DFT results

| crystal | symmetry | system | theory | remark | surface energy [J/m2] | observed |
|---|---|---|---|---|---|---|
| (100)-oriented t-zirconium dioxide surface | - | 5.4-Å-thick slab | revPBE | doubtful: it includes the strain energy of another functional's geometry | 1.4 | ZrO2 (tetragonal, P42/nmc): mean surface energy 0.9 J/m² (nanostructure, surface enthalpy, nanocrystalline samples, area from XRD crystallite size, oxide melt solution calorimetry) |
| (010)-oriented antimony(III) telluride surface | Immm, #71 | 6.3-Å-thick slab | PET-MAD-S 1.6 (machine-learned potential) | - | 0.2 | - |
| (010)-oriented GaB2N2As surface | Cm, #8 | 6.0-Å-thick slab | DFT-LDA | doubtful: the cells may differ in a second way, such as a distortion that only some of them made, so their differences needn't come from the stated change | 0.2 | - |
| Zr3Ti2N5 | C2/m | (100) surface, 3.5 Å film | DFT (PBE) | - | 1.8 | - |
| (11-20)-oriented ordered LiCd0.5Zn0.5P surface | R3m, #160 | 8.4-Å-thick slab | WC | - | 0.7 | - |
| (100)-oriented gamma-TaNO surface | - | 12.4-Å-thick slab | DFT (PBE) | doubtful: it includes the strain energy of another functional's geometry | 0.9 | - |
| SrGa2In2 | Imm2 | (010) surface, 7.3 Å film | DFT (PBE) | - | 0.5 | - |
| (100)-oriented α-LiFeO2-type lithium indium oxide surface | - | 6.5-Å-thick slab | PBE+rVV10L | doubtful: it includes the strain energy of another functional's geometry | 0.8 | - |
| (11-20)-oriented B4 zinc(II) oxide surface | - | 4.9-Å-thick slab | DFT-LDA | doubtful: it includes the strain energy of another functional's geometry | 1.2 | - |
| (100)-oriented alpha-zirconium monosilicide surface | Pnma, #62 | 13.9-Å-thick slab | DFT (PBEsol) | - | 2.6 | - |
| SnSiO4 | Cmmm | (010) surface, 6.4 Å film | DFT (PBE) | doubtful: it includes the strain energy of another functional's geometry | 0.9 | - |
| AlBN2 | P3m1 | (11-20) surface, 12.8 Å film | PET-MAD-S 1.6+D3(BJ) (machine-learned potential) | - | 0.9 | - |
| (11-20)-oriented ordered Ga0.25Al0.75N surface | P3m1, #156 | 4.7-Å-thick slab | DFT (PBEsol) | doubtful: it includes the strain energy of another functional's geometry | 2.3 | - |
| (010)-oriented GeSiN2O surface | Cm, #8 | 9.0-Å-thick slab | PBE+D3 | doubtful: it includes the strain energy of another functional's geometry | 1.9 | - |
| (001)-oriented ordered Zr0.5Ti0.5O2 surface | P2/c, #13 | 5.1-Å-thick slab | SevenNet-0+D3(BJ) (machine-learned potential) | - | 1.1 | - |
| CsCl-type RuSi | Pm-3m | (110) surface, 10.4 Å film | DFT (PBEsol) | doubtful: it includes the strain energy of another functional's geometry | 2.0 | - |